DFT results

Task: estimate the DD-RSH-CAM with spin-orbit coupling result for Ba2SiS4 (Pnma).
Answer: theoretical excess of the least direct gap over the band gap by DD-RSH-CAM 0.01 eV

Q: What does r²SCAN+rVV10 give for monoclinic AcTh₂PS₄ (P2₁/c)?
A: The formation energy is -2.26 eV per atom.

Task: estimate the r²SCAN+rVV10 result for tetragonal CdZnCl₄ (I4̄).
Answer: volume 26.2 Å³ per atom

Task: estimate the DFT (PBE) result for monoclinic LiMnF₄ (P2₁/c).
Answer: magnetic moment 0.00 μB per atom

Task: estimate the DFT (r2SCAN) result for rhombohedral KLi₂As (R3̄m).
Answer: electronic permittivity by r2SCAN 5.46

Q: What does G0W0@r²SCAN give for monoclinic YIn₃Cl₆ (P2₁/c)?
A: The theoretical excess of the least direct gap over the band gap by G0W0, before the exciton is 0.20 eV.

Task: estimate the PBEsol, harmonic result for cubic AgBiTe₂ (Fd3̄m) (element: Ag).
Answer: lowest optical phonon at Γ (negative if imaginary) by PBEsol 24 cm⁻¹, highest phonon at Γ without the LO shift by PBEsol 121 cm⁻¹, lowest phonon among the waves that double the cell (negative if imaginary) by PBEsol 24 cm⁻¹, most imaginary phonon (negative, or 0 if there is none) by PBEsol 0 cm⁻¹, top of the phonon spectrum by PBEsol 129 cm⁻¹ and mean phonon frequency by PBEsol 77 cm⁻¹

Task: estimate the r²SCANh result for tetragonal SrLa₂Al₂O₇ (I4mm).
Answer: volume 11.8 Å³ per atom

Task: estimate the DFT (r2SCAN) result for trigonal NaLiBeF₄ (P3̄m1).
Answer: volume 10.3 Å³ per atom

Task: estimate the hybrid DFT (HSE06) result for cubic Tl₃NbS₄ (I4̄3m).
Answer: theoretical least direct gap 3.13 eV
Experimentally, it has a band gap of 2.58 eV.

Task: estimate the DD-r²SCANH with spin-orbit coupling result for tetragonal CsLiCdTe₂ (I4̄m2).
Answer: excess of the least direct gap over the band gap by DD-r2SCANH 0.00 eV

Q: What does hybrid DFT (HSE06) give for triclinic OsGe₄P₄ (P1)?
A: The theoretical least direct gap is 2.13 eV.